According to MS-B86bl, Ru4Rh3 (0001) [P63/m] (10.7 Å thick) has a workfunction of 5.02 eV.
According to HSEsol, the (100) surface of VNi2Ga [I4/mmm] (5.9 Å film) has a workfunction of 4.63 eV.
At the GGA-PBEsol level, Ba_Y in YNbNi2Sn2 [R3m] (1 out of 4) shows a substitution energy E_sub of 2.63 eV.
At the r²SCAN+D3(BJ) level, a sheet of YSI [Pmmn] (2 layers) shows an E_vac − E_VBM of 6.89 eV.
At the PET-OMAD-S (machine-learned potential) level, neutral Tl_K in KTl2TaSe4 [I-42m] (vs. pure elements, 32 atoms/cell) shows an E_form of 1.56 eV.
At the DFT-LDA level, Na_K in K3Ir2O6 [R-3] (1 out of 12) (remark: doubtful: it includes the strain energy of another functional's geometry) shows a substitution energy E_sub of 0.49 eV.
According to HSE, Ti3MoRh2 (1 1 0) [P4/mmm] (6.6 Å thick) has a workfunction of 4.35 eV.
According to r²SCAN+rVV10, TaNi4Ga (1 0 0) [C2/m] (8.5 Å thick) has a workfunction of 4.82 eV.
According to r²SCAN, Ga_Al (4-fold site) in Ba5Al5Sn [P-6m2] (1 out of 20) has a substitution energy E_sub of -0.32 eV.
At the optB88-vdW level, neutral V_Ag (next to 6 Ag and 6 Cu) in Ag2Cu2Al [P3m1] (cell size N_atoms = 40) shows a DOS within ~0.4 eV of E_F of 0.278 states/eV per atom.
According to HSE, Pb_In in Nb3In [Pm-3n] (1 out of 8) has a DOS within ~0.4 eV of E_F of 1.050 states/eV per atom.
At the vdW-DF2 level, the (110) surface of Co2PtNiAl2 [P4mm] (3.9 Å film) shows a net magnetization of 0.42 μB/atom.